Calculated properties

Ga4BiSb3 (P-43m) was studied in DFT (LDA) (remark: doubtful: it includes the strain energy of another functional's geometry), where its formation energy referenced to the F-43m phases of GaSb and GaBi equals 4.715 meV per atom.
Within DFT (LDA), cubic Bi3Ga4Sb (P-43m) (remark: doubtful: it includes the strain energy of another functional's geometry) is found to have a formation energy referenced to the F-43m phases of GaSb and GaBi of 4.080 meV per atom.